Calculated properties

atomic phosphorus overlayer on the iridium (111) surface, 1.03 nm² cell by RPBE//rev-vdW-DF2 (remark: the surface itself rearranges; at best metastable in rev-vdW-DF2) => average formation energy per adsorbate at a coverage of 16.5 nm⁻², relative to gas-phase PH3 and H2 -0.43 eV
an adlayer of CHC on Al-terminated RuAl(100), 1.07 nm² cell by rev-vdW-DF2 (remark: not checked against measurements; at best metastable in rev-vdW-DF2) => average formation energy per adsorbate at a coverage of 11.2 nm⁻², relative to gas-phase CH4 and H2 3.87 eV
Ru(10-15) slab with a CH3O adsorbate layer, 1.35 nm² cell by rev-vdW-DF2 (remark: a forced packing, past saturation) => adsorbate formation energy, averaged over all adsorbates at 11.8/nm², with respect to CH4(g), H2O(g) and H2(g) 1.03 eV
an adlayer of SiH on Co/Si-terminated CoSi(100), 1.17 nm² cell by r2SCAN+rVV10//rev-vdW-DF2 (remark: not checked against measurements; a forced packing, past saturation; the slab's lower magnetic state isn't used) => average formation energy per adsorbate at a coverage of 15.4 nm⁻², relative to gas-phase SiH4 and H2 -0.16 eV